* LiV2O4 spinel: r²SCAN modulus of elasticity in shear 68 GPa, E 179 GPa
* MnHg2In4Pb2 in C2/m: r²SCAN modulus of elasticity in shear 10 GPa, E 28 GPa
* MgCo2TiO6 in R3: r²SCAN+U modulus of elasticity in shear 116 GPa, E 297 GPa
* KYF4 in P4/mmm: r²SCAN modulus of elasticity in shear 38 GPa, E 96 GPa
* Ta4Pd5Sn5 in I-4: r²SCAN modulus of elasticity in shear 52 GPa, E 139 GPa
* Nb4As3N in P63/mmc: r²SCAN modulus of elasticity in shear 95 GPa, E 243 GPa
* K6Ni3Sb2P4 in Cmcm: r²SCAN modulus of elasticity in shear 12 GPa, E 31 GPa
* Cu9Be4AuSi4B2S20 in P1: r²SCAN modulus of elasticity in shear 48 GPa, E 123 GPa
* Ca2Hf3O8 in R-3m: r²SCAN modulus of elasticity in shear 61 GPa, E 158 GPa
* MgCu3 in P63/mmc: r²SCAN modulus of elasticity in shear 38 GPa, E 102 GPa
* Bi2Ti2O7 in P212121: r²SCAN+rVV10 modulus of elasticity in shear 59 GPa, E 154 GPa
* ordered ZrTe0.25S2.75 in Pm: r²SCAN+rVV10 modulus of elasticity in shear 26 GPa, E 64 GPa
* MnTi2O5 in P-1: r²SCAN+U modulus of elasticity in shear 78 GPa, E 204 GPa
* MnGe(BO3)2 in P312: r²SCAN+U modulus of elasticity in shear 87 GPa, E 222 GPa
* Zr3Zn2AlN in Fd-3m: r²SCAN modulus of elasticity in shear 92 GPa, E 226 GPa
* LiAg2Sb in Pmmn: r²SCAN modulus of elasticity in shear 27 GPa, E 71 GPa